First-principles data

Calculations on a two-dimensional structure of TiHf$_2$S$_5$Se in Cm, no. 8 (3-layer stack) with HISS yield an electron affinity of 5.3 eV.

With DFT (r2SCAN), we obtain for a (11$\bar{2}$0) slab of ZrHf$_2$SiC$_4$ in P3m1, no. 156 (3.5 Å thick film) an electron affinity of 2.5 eV.

With DFT (PBEsol), we obtain for a (10$\bar{1}$0) slab of HfK$_2$H$_6$ in P$\bar{6}$2m, no. 189 (16.3 Å thick film) an electron affinity of 0.7 eV.

With DFT (r2SCAN), we obtain for a (110) slab of BaSrCdPBi in Cmc2$_1$, no. 36 (13.3 Å thick film) an electron affinity of 2.0 eV.